Relaxed structures from a DFT study of N on O's site next to a vacancy of O in Ga2O3 (C2/m)

They can include metastable forms and reference structures, such as a clean host or a free molecule. Learned potentials proposed many of the starting structures, and made any amorphous part.

A periodic cell (Ga68NO100, charge -1), relaxed in HSE06:
169
Lattice="-3.3507 -4.5598 -11.2842 -1.3888 -12.1593 5.641 -10.8679 6.0797 -5.6454" pbc="T T T"
Ga -13.515 1.515 -15.269
O -13.062 -4.563 -13.492
O -13.048 -1.517 -13.5
O -13.065 1.52 -13.495
Ga -10.171 -2.935 -12.953
Ga -10.121 0.258 -12.94
O -9.208 -4.495 -12.659
O -9.228 -1.385 -12.702
Ga -13.389 -6.088 -12.328
Ga -13.375 -3.032 -12.334
Ga -13.379 -0.001 -12.335
O -5.392 -4.572 -11.653
O -11.513 -6.077 -11.643
O -11.51 -3.033 -11.649
O -11.522 0.007 -11.636
O -13.573 -7.603 -10.925
O -7.447 -6.083 -10.916
O -13.567 -4.569 -10.92
O -7.448 -3.064 -10.907
O -13.555 -1.519 -10.927
Ga -5.548 -3.038 -10.255
Ga -11.702 -10.643 -10.249
Ga -11.686 -7.622 -10.22
Ga -5.554 -6.078 -10.24
Ga -11.681 -4.572 -10.231
Ga -11.663 -1.511 -10.249
Ga -11.695 1.518 -10.246
O -9.779 1.529 -9.969
O -9.765 -7.62 -9.913
O -3.64 -6.084 -9.913
O -9.772 -4.576 -9.906
O -9.774 -1.527 -9.896
Ga -8.741 0.005 -9.688
Ga -8.793 -9.144 -9.617
Ga -8.787 -6.096 -9.619
Ga -8.79 -3.046 -9.622
O -12.03 -12.147 -9.095
O -12.019 -9.135 -9.087
O -5.896 -7.603 -9.075
O -12.013 -6.103 -9.075
O -5.885 -4.565 -9.08
O -12.018 -3.051 -9.084
O -5.88 -1.55 -9.053
O -12.031 -0.003 -9.075
O -12.036 3.038 -9.074
O -8.275 -12.135 -7.916
O -8.36 -0.007 -7.866
O -8.408 -9.197 -7.819
O -8.354 -6.125 -7.839
O -8.343 -3.066 -7.842
Ga -5.355 -10.631 -7.324
Ga -11.508 -9.388 -7.294
Ga -5.424 -7.595 -7.302
Ga -11.558 -6.189 -7.3
Ga -5.424 -4.561 -7.306
Ga -11.556 -3.089 -7.312
Ga -5.422 -1.525 -7.287
Ga -11.552 -0.022 -7.312
Ga -11.567 3.029 -7.307
O -4.424 -12.176 -7.029
O -4.403 -9.096 -7.031
O -10.608 -7.739 -7.012
O -4.434 -6.079 -7.015
O -10.59 -4.628 -7.016
O -4.439 -3.046 -6.996
O -10.584 -1.554 -7.007
O -10.58 1.51 -7.018
O -10.58 4.551 -7.02
Ga -8.699 -13.598 -6.65
Ga -8.702 -7.642 -6.669
Ga -8.677 -4.587 -6.689
Ga -2.519 -3.037 -6.691
Ga -8.668 -1.525 -6.71
Ga -8.663 1.509 -6.708
Ga -8.475 -10.7 -6.629
O -6.738 -13.736 -6.007
O -6.658 -10.555 -6.014
O -12.919 -9.114 -6
O -6.775 -7.594 -6.017
O -12.907 -6.093 -6.009
O -6.778 -4.569 -6.015
O -6.782 -1.523 -6.007
O -6.781 1.518 -6.011
N -8.791 -12.119 -5.34
O -8.808 -9.097 -5.265
O -8.835 -6.088 -5.28
O -2.713 -4.556 -5.275
O -8.83 -3.049 -5.281
O -2.71 -1.51 -5.275
O -8.828 -0.002 -5.286
O -8.831 3.04 -5.294
Ga -6.993 -12.172 -4.562
Ga -6.904 -9.102 -4.588
Ga -13.069 -7.614 -4.613
Ga -6.934 -6.074 -4.611
Ga -6.948 -3.029 -4.599
Ga -6.944 0.015 -4.596
Ga -6.95 3.057 -4.583
O -5.023 -15.21 -4.271
O -5.052 -12.16 -4.274
O -4.999 -9.098 -4.265
O -11.16 -7.598 -4.266
O -5.022 -6.072 -4.27
O -11.156 -4.559 -4.276
O -5.037 -3.026 -4.264
O -11.151 -1.517 -4.274
O -5.032 0.014 -4.265
O -11.149 1.523 -4.277
Ga -4.058 -13.677 -3.988
Ga -4.055 -10.645 -3.985
Ga -10.174 -9.126 -3.997
Ga -4.015 -7.582 -3.981
Ga -10.173 -6.081 -3.982
Ga -4.046 -4.545 -3.98
Ga -10.169 -3.04 -3.982
Ga -4.045 -1.506 -3.976
Ga -10.162 0.002 -3.985
Ga -10.159 3.042 -3.985
O -7.235 -10.604 -3.419
O -7.261 -7.582 -3.441
O -7.273 -4.553 -3.445
O -7.282 -1.505 -3.438
O -7.289 1.535 -3.443
O -3.607 -13.671 -2.211
O -3.596 -10.64 -2.207
O -9.723 -9.128 -2.22
O -3.573 -7.585 -2.205
O -9.706 -6.086 -2.214
O -3.6 -4.538 -2.199
O -9.7 -3.045 -2.212
O -3.607 -1.492 -2.196
O -3.623 1.57 -2.184
Ga -6.817 -7.582 -1.665
Ga -6.824 -4.536 -1.667
Ga -6.824 -1.471 -1.661
Ga -6.81 -10.623 -1.645
O -5.84 -12.154 -1.357
O -5.824 -9.098 -1.367
O -5.833 -6.058 -1.37
O -11.953 -4.574 -1.396
O -5.847 -3.008 -1.373
Ga -3.915 -9.113 -1.054
Ga -10.055 -7.609 -1.061
Ga -10.052 -4.565 -1.055
Ga -3.927 -12.159 -1.043
Ga -3.918 -6.068 -1.048
Ga -3.937 -3.018 -1.04
Ga -3.944 0.041 -1.04
O -2.033 -9.13 -0.369
O -8.17 -7.599 -0.386
O -2.03 -6.075 -0.367
O -8.169 -4.559 -0.377
O -2.043 -3.04 -0.362
O -4.076 -7.593 0.347
O -10.23 -6.084 0.341
O -4.088 -10.636 0.37
O -4.092 -4.563 0.376
Ga -2.2 -10.646 1.042
Ga -2.195 -7.6 1.043
Ga -2.194 -4.556 1.04
O -6.421 -9.119 1.341
O -6.436 -6.092 1.364
Ga -5.432 -7.604 1.628
Ga -5.43 -10.626 1.676
O -2.545 -12.164 2.201
O -2.524 -9.121 2.196
O -2.512 -6.074 2.2
Ga -2.088 -12.167 3.976
Ga -2.083 -9.132 3.978

A periodic cell (Ga68NO100, charge +1), relaxed in HSE06:
169
Lattice="-3.3507 -4.5598 -11.2842 -1.3888 -12.1593 5.641 -10.8679 6.0797 -5.6454" pbc="T T T"
Ga -13.461 1.5 -15.257
O -13.094 -4.567 -13.481
O -13.081 -1.509 -13.492
O -13.028 1.521 -13.487
Ga -10.106 -3.044 -12.916
Ga -10.136 -0.001 -12.944
O -9.129 -4.583 -12.637
O -9.111 -1.517 -12.634
Ga -13.414 0.018 -12.352
Ga -13.431 -6.097 -12.346
Ga -13.408 -3.034 -12.344
O -11.517 -6.081 -11.673
O -5.445 -4.564 -11.684
O -11.5 -3.038 -11.663
O -11.51 0.003 -11.677
O -7.428 -6.061 -10.967
O -13.539 -7.584 -10.934
O -13.561 -4.529 -10.895
O -13.554 -1.543 -10.907
Ga -5.553 -6.056 -10.261
Ga -11.693 -4.623 -10.319
Ga -11.686 -1.442 -10.32
Ga -11.673 -10.638 -10.244
Ga -11.655 -7.607 -10.247
Ga -5.37 -2.962 -10.194
Ga -11.668 1.54 -10.239
O -9.763 -4.572 -10.008
O -9.762 -1.477 -9.998
O -9.747 -7.562 -9.927
O -3.641 -6.059 -9.917
O -9.77 1.521 -9.898
Ga -8.779 -9.091 -9.628
Ga -8.738 -6.043 -9.637
Ga -8.751 0.007 -9.612
O -11.994 -12.164 -9.075
O -12.021 -9.111 -9.09
O -5.9 -7.568 -9.093
O -12.024 -6.078 -9.093
O -5.896 -4.482 -9.141
Ga -9.636 -3.026 -9.089
O -12.024 0.008 -9.091
O -12.017 3.045 -9.082
O -11.676 -3.032 -9.046
O -5.949 -1.537 -9.012
O -8.311 -12.062 -7.92
O -8.33 -9.085 -7.856
O -8.33 -6.043 -7.852
O -8.415 -3.031 -7.78
O -8.349 -0.011 -7.823
Ga -5.435 -10.634 -7.29
Ga -11.568 -9.106 -7.313
Ga -5.443 -7.584 -7.314
Ga -11.582 -6.074 -7.312
Ga -5.451 -4.532 -7.338
Ga -5.436 -1.513 -7.269
Ga -11.575 0.008 -7.313
Ga -11.559 3.041 -7.31
Ga -5.51 -13.701 -7.214
Ga -11.638 -3.033 -7.16
O -4.47 -12.172 -7.001
O -10.577 -10.62 -7.031
O -4.451 -9.103 -7.013
O -10.584 -7.582 -7.022
O -4.458 -6.053 -7.045
O -10.587 -4.541 -7.035
O -4.432 -3.035 -7.026
O -10.585 -1.528 -7.029
O -10.58 1.518 -7.007
O -10.573 4.559 -7.002
Ga -8.583 -13.553 -6.832
Ga -8.673 -10.587 -6.676
Ga -8.668 -7.578 -6.702
Ga -2.52 -3.036 -6.698
Ga -8.669 1.523 -6.685
Ga -8.661 -4.569 -6.621
Ga -8.658 -1.498 -6.611
O -6.783 -10.608 -6.014
O -12.896 -9.117 -6.003
O -6.782 -7.579 -6.015
O -12.903 -6.064 -5.991
O -6.776 -4.547 -6.019
O -6.778 -1.526 -5.971
O -6.781 1.506 -5.994
N -6.907 -13.762 -5.93
O -8.868 -12.073 -5.302
O -8.837 -9.088 -5.284
O -8.835 -6.066 -5.279
O -2.689 -4.571 -5.289
O -2.688 -1.528 -5.299
O -8.827 3.033 -5.268
O -8.837 -3.04 -5.23
O -8.836 -0.004 -5.248
Ga -6.968 -12.218 -4.626
Ga -6.95 -9.143 -4.602
Ga -13.064 -7.596 -4.597
Ga -6.929 -6.1 -4.602
Ga -6.945 -3.054 -4.572
Ga -6.944 -0.003 -4.568
Ga -6.943 3.033 -4.59
O -5.04 -9.13 -4.267
O -11.161 -7.595 -4.263
O -5.02 -6.103 -4.287
O -11.173 -4.561 -4.276
O -5.034 -3.082 -4.296
O -11.176 -1.526 -4.279
O -5.029 -0.03 -4.255
O -11.167 1.526 -4.269
O -4.92 -15.193 -4.232
O -5.023 -12.176 -4.242
Ga -4.051 -1.566 -4.054
Ga -3.968 -13.648 -3.961
Ga -4.064 -10.648 -3.967
Ga -10.173 -9.118 -3.982
Ga -4.049 -7.62 -3.977
Ga -10.176 -6.077 -3.978
Ga -4.031 -4.589 -3.995
Ga -10.195 -3.043 -3.954
Ga -10.199 -0.002 -3.972
Ga -10.184 3.046 -3.986
O -7.284 -10.671 -3.45
O -7.285 -7.615 -3.449
O -7.268 -4.586 -3.44
O -7.265 -1.527 -3.417
O -7.24 1.517 -3.405
O -3.548 -1.642 -2.291
O -3.535 -13.665 -2.19
O -3.55 -10.625 -2.199
O -9.711 -9.123 -2.204
O -3.544 -7.645 -2.213
O -9.706 -6.082 -2.209
O -3.573 -4.607 -2.22
O -9.707 -3.045 -2.201
O -3.666 1.478 -2.177
Ga -6.843 -10.659 -1.676
Ga -6.836 -7.615 -1.676
Ga -6.811 -4.586 -1.666
Ga -6.8 -1.536 -1.653
O -5.825 -12.156 -1.352
O -5.852 -9.137 -1.376
O -5.821 -6.109 -1.391
O -11.953 -4.563 -1.362
O -5.82 -3.064 -1.381
Ga -3.864 -0.164 -1.231
Ga -10.043 -7.604 -1.052
Ga -3.907 -6.115 -1.059
Ga -10.045 -4.563 -1.052
Ga -3.915 -3.111 -1.056
Ga -3.912 -12.154 -1.042
Ga -3.963 -9.132 -1.03
O -8.159 -7.612 -0.364
O -2.038 -6.091 -0.36
O -8.155 -4.558 -0.373
O -2.037 -3.043 -0.371
O -2.093 -9.124 -0.294
O -4.104 -10.646 0.381
O -4.096 -7.598 0.35
O -10.191 -6.093 0.355
O -4.084 -4.564 0.358
Ga -2.203 -4.551 1.046
Ga -2.229 -10.643 1.105
Ga -2.232 -7.597 1.109
O -6.424 -6.042 1.337
O -6.415 -9.116 1.381
Ga -5.46 -7.567 1.606
Ga -5.457 -10.654 1.655
O -2.567 -12.169 2.227
O -2.539 -6.06 2.214
O -2.563 -9.124 2.255
Ga -2.067 -12.156 3.992

A periodic cell (Ga68NO100, charge +3), relaxed in HSE06:
169
Lattice="-3.3507 -4.5598 -11.2842 -1.3888 -12.1593 5.641 -10.8679 6.0797 -5.6454" pbc="T T T"
Ga -13.539 1.51 -15.259
O -13.065 -4.571 -13.482
O -13.063 -1.52 -13.498
O -13.079 1.514 -13.495
Ga -10.187 -3.038 -12.957
Ga -10.149 -0.002 -12.952
O -9.207 -4.567 -12.658
O -9.168 -1.533 -12.678
Ga -13.401 -6.085 -12.32
Ga -13.383 -3.044 -12.339
Ga -13.387 -0.007 -12.342
O -11.5 0.022 -11.661
O -11.519 -6.096 -11.6
O -5.429 -4.578 -11.615
O -11.508 -3.047 -11.644
O -7.439 -3.046 -10.95
O -13.563 -7.614 -10.884
O -7.464 -6.09 -10.905
O -13.553 -4.579 -10.9
O -13.534 -1.517 -10.944
Ga -11.666 -1.512 -10.258
Ga -11.653 1.511 -10.252
Ga -11.667 -10.626 -10.2
Ga -11.681 -7.588 -10.194
Ga -5.578 -6.097 -10.21
Ga -11.68 -4.562 -10.209
Ga -5.579 -3.039 -10.21
O -9.732 1.551 -9.951
O -3.66 -6.083 -9.917
O -9.762 -4.547 -9.88
O -9.77 -1.49 -9.938
O -9.769 -7.607 -9.825
Ga -8.782 -9.145 -9.674
Ga -8.791 -3.007 -9.688
Ga -8.794 -6.075 -9.604
Ga -8.765 0.011 -9.641
O -12.016 -12.151 -9.082
O -5.931 -7.608 -9.054
O -5.947 -4.575 -9.058
O -12.026 -3.025 -9.088
O -5.896 -1.517 -9.08
O -12.013 0.017 -9.093
O -11.909 3.079 -9.106
O -11.937 -9.082 -8.996
O -11.945 -6.095 -8.983
O -8.3 -12.195 -7.871
O -8.341 -9.171 -7.886
O -8.273 -2.942 -7.92
O -8.315 0.047 -7.865
O -8.469 -6.088 -7.754
Ga -5.403 -10.651 -7.309
Ga -5.409 -7.6 -7.299
Ga -5.466 -4.585 -7.292
Ga -11.567 -2.995 -7.324
Ga -5.469 -1.519 -7.3
Ga -11.568 0.016 -7.312
Ga -11.57 3.041 -7.295
Ga -11.514 -9.101 -7.215
Ga -11.533 -6.036 -7.202
O -4.433 -12.181 -7.016
O -10.544 -10.642 -7.002
O -4.443 -9.117 -6.99
O -4.449 -6.077 -6.99
O -10.547 -4.498 -7.009
O -4.506 -3.058 -6.992
O -10.564 -1.495 -7.03
O -10.578 1.533 -7.023
O -10.56 4.555 -7.015
Ga -8.584 -7.73 -6.762
Ga -8.651 -4.396 -6.846
Ga -8.644 -13.71 -6.716
Ga -8.624 -10.711 -6.702
Ga -2.593 -3.069 -6.723
Ga -8.665 -1.449 -6.702
Ga -8.677 1.549 -6.703
N -10.559 -7.527 -6.362
O -6.771 -13.7 -6.013
O -6.744 -10.648 -6.016
O -12.942 -9.098 -6.02
O -6.819 -7.507 -6
O -12.963 -6.07 -5.994
O -6.875 -4.667 -6.003
O -6.802 -1.527 -5.995
O -6.81 1.551 -6.017
O -8.808 -12.171 -5.293
O -8.717 -9.173 -5.295
O -2.675 -4.522 -5.283
O -8.821 -3.067 -5.313
O -8.844 0.009 -5.285
O -8.837 3.058 -5.292
O -2.786 -1.494 -5.247
O -10.889 -7.582 -4.895
Ga -13.239 -7.658 -4.714
Ga -6.933 -12.167 -4.6
Ga -6.891 -9.143 -4.574
Ga -6.981 -3.038 -4.579
Ga -6.988 0.008 -4.583
Ga -6.945 3.042 -4.592
Ga -6.721 -6.075 -4.537
O -11.156 -4.507 -4.426
O -5.051 -15.216 -4.287
O -5.034 -12.159 -4.268
O -5.005 -9.097 -4.274
O -4.904 -6.073 -4.264
O -5.073 -3.074 -4.264
O -11.146 -1.535 -4.277
O -5.09 0.008 -4.263
O -11.163 1.522 -4.265
Ga -4.074 -13.69 -3.974
Ga -4.045 -10.643 -3.983
Ga -10.035 -9.17 -4.029
Ga -3.953 -7.618 -3.974
Ga -3.973 -4.522 -3.964
Ga -10.136 -3.041 -3.982
Ga -4.15 -1.522 -3.959
Ga -10.182 -0.003 -3.974
Ga -10.176 3.039 -3.983
Ga -10.977 -6.069 -3.585
O -7.281 -7.56 -3.478
O -7.307 -4.609 -3.462
O -7.282 -10.636 -3.436
O -12.913 -6.191 -3.442
O -7.319 -1.533 -3.421
O -7.313 1.53 -3.44
O -9.76 -9.057 -2.253
O -3.649 -13.688 -2.187
O -3.615 -10.628 -2.199
O -3.552 -7.586 -2.203
O -9.823 -6.112 -2.227
O -3.54 -4.532 -2.197
O -9.71 -3.068 -2.197
O -3.577 -1.516 -2.214
O -3.542 1.475 -2.227
Ga -6.848 -10.629 -1.656
Ga -6.835 -7.581 -1.675
Ga -6.838 -4.562 -1.666
Ga -6.852 -1.525 -1.643
O -5.879 -12.155 -1.358
O -5.853 -9.104 -1.394
O -5.825 -6.07 -1.415
O -11.96 -4.575 -1.42
O -5.853 -3.044 -1.366
Ga -3.987 -12.142 -1.074
Ga -3.951 -9.089 -1.072
Ga -3.912 -6.067 -1.055
Ga -10.041 -7.602 -0.986
Ga -10.046 -4.546 -0.989
Ga -3.931 -3.035 -1.037
Ga -3.962 -0.01 -1.045
O -2.055 -9.102 -0.4
O -8.174 -7.578 -0.381
O -2.03 -6.074 -0.36
O -2.04 -3.024 -0.352
O -8.167 -4.575 -0.347
O -4.085 -7.603 0.348
O -4.083 -4.56 0.346
O -4.098 -10.669 0.393
O -10.212 -6.057 0.39
Ga -2.228 -10.544 0.935
Ga -2.195 -7.578 1.044
Ga -2.198 -4.561 1.05
O -6.411 -6.1 1.346
O -6.428 -9.125 1.356
Ga -5.423 -7.618 1.642
Ga -5.469 -10.648 1.663
O -2.536 -9.129 2.186
O -2.535 -6.079 2.208
Ga -2.093 -9.121 3.967
Ga -2.103 -12.177 4.128

A periodic cell (Ga68NO100, charge +2, net moment 1 μB), relaxed in HSE06:
169
Lattice="-3.3507 -4.5598 -11.2842 -1.3888 -12.1593 5.641 -10.8679 6.0797 -5.6454" pbc="T T T"
Ga -13.538 1.513 -15.251
O -13.069 -4.563 -13.489
O -13.073 -1.52 -13.493
O -13.082 1.513 -13.488
Ga -10.188 -3.048 -12.954
Ga -10.154 -0.023 -12.95
O -9.207 -4.573 -12.655
O -9.169 -1.547 -12.671
Ga -13.409 -6.079 -12.334
Ga -13.4 -3.043 -12.337
Ga -13.391 -0.005 -12.335
O -11.503 0.005 -11.658
O -11.523 -6.092 -11.625
O -5.444 -4.571 -11.591
O -11.512 -3.047 -11.646
O -13.575 -7.605 -10.903
O -7.465 -6.09 -10.906
O -13.573 -4.559 -10.919
O -7.444 -3.039 -10.942
O -13.544 -1.523 -10.938
Ga -11.67 -1.508 -10.252
Ga -11.676 -10.645 -10.219
Ga -11.687 -7.589 -10.211
Ga -5.578 -6.093 -10.205
Ga -11.691 -4.552 -10.231
Ga -5.578 -3.033 -10.202
Ga -11.652 1.515 -10.249
O -3.66 -6.082 -9.918
O -9.767 -4.542 -9.885
O -9.771 -1.477 -9.934
O -9.742 1.559 -9.931
O -9.77 -7.607 -9.813
Ga -8.777 -9.15 -9.674
Ga -8.801 -2.998 -9.685
Ga -8.792 -6.066 -9.604
Ga -8.769 0.034 -9.634
O -12.015 -12.17 -9.079
O -12.01 -9.121 -9.07
O -5.924 -7.606 -9.059
O -12.006 -6.064 -9.053
O -5.933 -4.566 -9.05
O -12.02 -3.023 -9.085
O -5.892 -1.51 -9.073
O -12.019 0.014 -9.09
O -12.008 3.047 -9.096
O -8.3 -12.196 -7.863
O -8.241 -9.213 -7.913
O -8.271 -2.933 -7.922
O -8.312 0.045 -7.859
O -8.354 -6.05 -7.787
Ga -5.43 -10.641 -7.309
Ga -11.543 -9.141 -7.3
Ga -5.425 -7.593 -7.298
Ga -11.542 -6.04 -7.273
Ga -5.45 -4.574 -7.286
Ga -11.559 -3.004 -7.317
Ga -5.446 -1.514 -7.297
Ga -11.561 0.021 -7.314
Ga -11.578 3.048 -7.312
O -4.447 -12.164 -7.015
O -10.549 -10.664 -7.03
O -4.461 -9.112 -6.993
O -4.453 -6.078 -6.988
O -10.536 -4.512 -7.018
O -4.483 -3.05 -6.986
O -10.561 -1.495 -7.031
O -10.576 1.542 -7.021
O -10.578 4.579 -7.046
N -10.506 -7.586 -6.944
Ga -8.638 -4.396 -6.855
Ga -8.58 -7.741 -6.839
Ga -8.645 -13.708 -6.71
Ga -8.645 -10.701 -6.695
Ga -2.559 -3.056 -6.702
Ga -8.662 -1.448 -6.698
Ga -8.666 1.554 -6.705
O -6.773 -13.695 -6.007
O -6.765 -10.637 -6.004
O -12.918 -9.131 -6.035
O -6.835 -7.502 -6.004
O -12.925 -6.06 -6.014
O -6.855 -4.645 -5.994
O -6.788 -1.527 -5.998
O -6.79 1.536 -6.004
O -8.815 -12.165 -5.288
O -8.781 -9.119 -5.301
O -2.676 -4.542 -5.289
O -8.815 -3.068 -5.318
O -8.833 0.007 -5.285
O -8.835 3.054 -5.281
O -2.706 -1.498 -5.249
Ga -13.094 -7.665 -4.687
Ga -6.938 -12.16 -4.597
Ga -6.94 -9.131 -4.577
Ga -6.959 -3.036 -4.588
Ga -6.962 0.001 -4.59
Ga -6.938 3.033 -4.589
O -11.124 -7.609 -4.454
Ga -6.725 -6.072 -4.541
O -11.152 -4.531 -4.378
O -5.05 -15.211 -4.276
O -5.036 -12.158 -4.269
O -5.032 -9.096 -4.274
O -4.908 -6.072 -4.261
O -5.044 -3.062 -4.262
O -11.136 -1.542 -4.283
O -5.057 -0.008 -4.262
O -11.159 1.518 -4.268
Ga -4.068 -13.686 -3.974
Ga -4.056 -10.636 -3.986
Ga -10.119 -9.087 -3.999
Ga -3.969 -7.625 -3.972
Ga -3.963 -4.525 -3.963
Ga -10.134 -3.061 -3.985
Ga -4.077 -1.525 -3.972
Ga -10.177 -0.008 -3.982
Ga -10.179 3.039 -3.981
O -7.286 -7.55 -3.474
Ga -11.022 -6.083 -3.472
O -7.295 -4.601 -3.466
O -7.286 -10.634 -3.432
O -7.308 -1.535 -3.432
O -7.299 1.517 -3.439
O -3.627 -13.688 -2.194
O -3.613 -10.628 -2.205
O -9.718 -9.074 -2.216
O -3.558 -7.595 -2.201
O -9.8 -6.074 -2.161
O -3.549 -4.542 -2.192
O -9.715 -3.057 -2.2
O -3.573 -1.515 -2.204
O -3.545 1.476 -2.218
Ga -6.836 -10.633 -1.655
Ga -6.838 -7.584 -1.672
Ga -6.838 -4.562 -1.669
Ga -6.848 -1.531 -1.655
O -5.853 -12.153 -1.356
O -5.851 -9.103 -1.391
O -5.829 -6.073 -1.412
O -11.97 -4.567 -1.395
O -5.849 -3.047 -1.363
Ga -3.945 -12.151 -1.059
Ga -3.944 -9.101 -1.062
Ga -3.914 -6.076 -1.053
Ga -10.047 -7.602 -0.983
Ga -10.047 -4.539 -0.981
Ga -3.926 -3.037 -1.04
Ga -3.966 -0.011 -1.04
O -2.044 -9.105 -0.391
O -8.166 -7.583 -0.367
O -2.027 -6.076 -0.363
O -8.16 -4.562 -0.354
O -2.038 -3.024 -0.351
O -4.084 -7.6 0.349
O -4.082 -4.561 0.342
O -4.09 -10.656 0.383
O -10.222 -6.076 0.398
Ga -2.218 -10.564 0.964
Ga -2.185 -7.585 1.041
Ga -2.195 -4.561 1.045
O -6.418 -9.13 1.364
O -6.414 -6.101 1.35
Ga -5.42 -7.617 1.65
Ga -5.451 -10.652 1.664
O -2.181 -12.168 2.234
O -2.541 -9.114 2.19
O -2.523 -6.081 2.199
Ga -2.093 -9.113 3.968
Ga -2.15 -12.153 4.122

A periodic cell (Ga68NO100, charge +1), relaxed in HSE06:
169
Lattice="-3.3507 -4.5598 -11.2842 -1.3888 -12.1593 5.641 -10.8679 6.0797 -5.6454" pbc="T T T"
Ga -13.54 1.51 -15.254
O -13.079 -4.559 -13.493
O -13.082 -1.524 -13.494
O -13.099 1.5 -13.49
Ga -10.192 -3.039 -12.951
Ga -10.155 0 -12.944
O -9.209 -4.566 -12.661
O -9.174 -1.536 -12.67
Ga -13.403 -6.081 -12.335
Ga -13.416 -3.042 -12.337
Ga -13.407 -0.01 -12.334
O -11.511 -0.001 -11.661
O -11.528 -6.081 -11.635
O -5.443 -4.565 -11.594
O -11.521 -3.042 -11.65
O -13.566 -7.603 -10.904
O -7.462 -6.082 -10.921
O -13.585 -4.549 -10.926
O -7.443 -3.037 -10.943
O -13.557 -1.525 -10.939
Ga -11.676 -1.507 -10.258
Ga -11.658 1.519 -10.258
Ga -11.678 -10.631 -10.198
Ga -11.678 -7.585 -10.17
Ga -5.582 -6.092 -10.21
Ga -11.7 -4.555 -10.226
Ga -5.572 -3.03 -10.208
O -9.745 -7.602 -9.916
O -3.665 -6.084 -9.915
O -9.772 -4.535 -9.901
O -9.776 -1.478 -9.936
O -9.754 1.548 -9.919
Ga -8.775 -9.141 -9.658
Ga -8.802 -2.996 -9.689
Ga -8.798 -6.063 -9.618
Ga -8.77 0.031 -9.636
O -12.016 -12.168 -9.074
O -12.005 -9.121 -9.054
O -5.924 -7.608 -9.071
O -12.014 -6.048 -9.054
O -5.916 -4.559 -9.058
O -12.026 -3.018 -9.089
O -5.877 -1.513 -9.072
O -12.028 0.011 -9.095
O -12.063 3.031 -9.091
O -8.294 -12.191 -7.857
O -8.192 -9.213 -7.914
O -8.261 -2.921 -7.93
O -8.311 0.043 -7.86
O -8.278 -6.01 -7.839
Ga -5.433 -10.646 -7.313
Ga -11.462 -9.066 -7.267
Ga -5.472 -7.596 -7.296
Ga -11.464 -6.097 -7.263
Ga -5.449 -4.575 -7.29
Ga -11.554 -3.017 -7.323
Ga -5.431 -1.516 -7.296
Ga -11.561 0.019 -7.323
Ga -11.582 3.048 -7.324
O -4.442 -12.167 -7.022
O -10.539 -10.659 -7.028
O -4.481 -9.105 -7
O -4.474 -6.092 -6.989
O -10.517 -4.506 -7.031
O -4.473 -3.055 -6.987
O -10.562 -1.497 -7.037
O -10.577 1.542 -7.025
O -10.588 4.578 -7.018
Ga -8.652 -7.708 -6.884
N -10.472 -7.572 -6.917
Ga -8.627 -4.398 -6.88
Ga -8.648 -13.699 -6.706
Ga -8.643 -10.683 -6.685
Ga -2.538 -3.062 -6.706
Ga -8.66 -1.45 -6.699
Ga -8.664 1.553 -6.706
O -6.767 -13.701 -6.012
O -6.753 -10.657 -6
O -12.919 -9.144 -6.032
O -6.88 -7.495 -6.006
O -12.918 -6.053 -6.015
O -6.851 -4.631 -5.995
O -6.78 -1.522 -6.002
O -6.783 1.531 -5.998
O -8.811 -12.182 -5.282
O -8.771 -9.189 -5.27
O -2.689 -4.557 -5.295
O -8.809 -3.057 -5.324
O -2.701 -1.496 -5.253
O -8.832 0.009 -5.287
O -8.836 3.051 -5.275
Ga -13.083 -7.674 -4.689
Ga -6.932 -12.162 -4.599
Ga -6.959 -9.137 -4.574
Ga -6.743 -6.08 -4.551
Ga -6.956 -3.037 -4.593
Ga -6.956 0.004 -4.592
Ga -6.937 3.04 -4.586
O -11.143 -4.535 -4.379
O -5.042 -15.21 -4.284
O -5.028 -12.163 -4.274
O -5.045 -9.093 -4.28
O -11.198 -7.658 -4.271
O -4.923 -6.072 -4.262
O -5.041 -3.057 -4.269
O -11.13 -1.546 -4.29
O -5.051 -0.005 -4.26
O -11.161 1.516 -4.276
Ga -4.057 -13.687 -3.977
Ga -4.064 -10.632 -3.99
Ga -10.118 -9.097 -4.001
Ga -3.983 -7.623 -3.972
Ga -3.97 -4.526 -3.965
Ga -10.126 -3.064 -3.991
Ga -4.066 -1.524 -3.978
Ga -10.178 -0.009 -3.987
Ga -10.185 3.038 -3.982
O -7.292 -7.553 -3.468
Ga -11.025 -6.073 -3.452
O -7.3 -4.604 -3.47
O -7.263 -10.648 -3.421
O -7.308 -1.531 -3.437
O -7.297 1.519 -3.439
O -3.625 -13.691 -2.199
O -3.624 -10.621 -2.21
O -9.703 -9.085 -2.206
O -3.57 -7.595 -2.202
O -3.56 -4.547 -2.194
O -9.71 -3.057 -2.204
O -3.572 -1.511 -2.208
O -3.551 1.484 -2.217
O -9.792 -6.069 -2.148
Ga -6.846 -7.585 -1.667
Ga -6.842 -4.561 -1.67
Ga -6.85 -1.527 -1.657
Ga -6.824 -10.64 -1.646
O -5.854 -9.101 -1.384
O -5.835 -6.074 -1.411
O -11.96 -4.568 -1.395
O -5.845 -3.044 -1.403
O -5.838 -12.158 -1.349
Ga -3.918 -12.153 -1.064
Ga -3.946 -9.101 -1.059
Ga -10.047 -7.607 -0.985
Ga -3.92 -6.075 -1.05
Ga -10.035 -4.537 -0.972
Ga -3.929 -3.036 -1.044
Ga -3.967 -0.008 -1.043
O -2.041 -9.104 -0.396
O -8.167 -7.587 -0.358
O -2.026 -6.08 -0.371
O -8.159 -4.565 -0.353
O -2.04 -3.026 -0.357
O -4.082 -4.566 0.34
O -4.093 -10.644 0.378
O -4.084 -7.599 0.351
O -10.221 -6.078 0.404
Ga -2.214 -10.577 0.952
Ga -2.18 -7.591 1.033
Ga -2.198 -4.563 1.039
O -6.416 -9.125 1.369
O -6.41 -6.096 1.355
Ga -5.447 -10.647 1.663
Ga -5.418 -7.61 1.658
O -2.208 -12.145 2.241
O -2.532 -9.118 2.183
O -2.511 -6.089 2.191
Ga -2.088 -9.117 3.961
Ga -2.152 -12.151 4.118
